interstitial H in amorphous InGaZnO4 of low density (5.53 g/cm³), charge -1, with H bonded to Zn at 1.65 Å, Zn at 1.72 Å, and 2.73 Å from the nearest O / DFT (r2SCAN) (remark: a learned potential made the glass; this method's wavenumbers just missed their lab check) / highest harmonic wavenumber of H: 1541 cm-1 / Bader charge of H: -0.43 e
an O vacancy holding one H in amorphous In-Zn oxide (In:Zn = 1:1), charge -1, with H bonded to Zn at 1.73 Å, Zn at 1.77 Å, and 2.54 Å from the nearest O / DFT (r2SCAN) (remark: a learned potential made the glass; this method's wavenumbers just missed their lab check) / highest harmonic wavenumber of H: 1264 cm-1 / Bader charge of H: -0.46 e